First-principles data

At the PBE+SOC level, tungsten(VI) oxide (space group P4/nmm) (remark: doubtful) shows an electron effective mass of 0.25 electron masses. In experiments on WO3 (P21/c), the electron mass is 0.9 m_e (298 K, approximate value). At the r²SCAN level, ZrSi2N4 (space group Pm) (-3.6% uniaxial strain along [010]) (remark: doubtful: the k-points may have missed a band edge, or a crossing of bands) shows an electron effective mass of 1.07 electron masses. According to rev-vdW-DF2, Zn3GeO4 (space group R3m) (-1% equibiaxial strain in (0001)) has an electron effective mass of 0.16 electron masses. According to PW91, Ba2NF (space group P-3m1) (+3% biaxial strain in the (0001) plane) has an electron effective mass of 0.32 electron masses. According to TPSS, cubic perovskite rubidium germanium iodide (same cell size and shape as CsGeI3) has an electron effective mass of 0.11 electron masses. According to RPBE, barium antimonate (space group P-31m) has an electron effective mass of 0.45 electron masses. According to GGA-PBEsol, Ga3Al3P5As (space group P3m1) (+0.5% equibiaxial strain in (0001)) has an electron effective mass of 0.31 electron masses. According to GGA-PBE, ordered GaP0.875Sb0.125 (space group Cm) (+1.5% [010] uniaxial strain) has an electron effective mass of 0.15 electron masses. At the GGA-PBE level, ordered ScIn0.5Ga0.5O3 (space group R3) shows an electron effective mass of 0.43 electron masses. At the GGA-PBE level, Cu2ScGaO4 (space group P-3m1) shows an electron effective mass of 0.47 electron masses. At the GGA-PBE level, ZrHf3O8 (space group P-4m2) shows an electron effective mass of 0.76 electron masses. At the LAK level, YGaO3 (space group R-3c) shows an electron effective mass of 0.52 electron masses. According to vdW-DF2, NaIO2F2 (space group Cmcm) (remark: doubtful) has an electron effective mass of 1.76 electron masses. At the GGA-PBE level, KLaTi2O6 (space group Amm2) shows an electron effective mass of 1.01 electron masses. At the GGA-PBE level, ordered W0.5Mo0.5O3 (space group P21) (remark: doubtful) shows an electron effective mass of 0.47 electron masses. At the GGA-PBEsol level, Tl3ClBr2 (space group P-6m2) (+1.2% biaxial strain in the (0001) plane) shows an electron effective mass of 0.28 electron masses. At the WC level, Ga5AlP4As2 (space group P3m1) (-0.8% uniaxial strain along [11-20]) (remark: doubtful: the result may have an error that comes from the set-up or the analysis) shows an electron effective mass of 0.22 electron masses. At the GGA-PBE level, Sr2TiPbO6 (space group Fm-3m) shows an electron effective mass of 0.37 electron masses. According to r²SCAN, MgInAlO4 (space group Imma) has an electron effective mass of 0.32 electron masses. According to PBE+U, La2YCu3O6 (space group C2/m) has an electron effective mass of 0.76 electron masses. According to GGA-PBEsol, ordered Mg0.5Cd0.5SnO3 (space group Pmn21) (ε_biax = +1.5% in the (001) plane, all other strains zero) has an electron effective mass of 0.20 electron masses. According to r²SCAN, Y3InAlN5 (space group Cm) has an electron effective mass of 0.69 electron masses. According to GGA-PBE, yttrium tantalate (space group P-4m2) (remark: doubtful) has an electron effective mass of 0.69 electron masses. According to GFN1-xTB (tight binding), B4NP3 (space group Pmm2) has an electron effective mass of 0.67 electron masses.